First-principles data

Crystal; Symmetry; System; Theory; Calculated band-gap energy [eV]
Mg2 Pb1 S2 Se2 Sn1; Cm; -1% uniaxial strain along [001]; WC; 0.95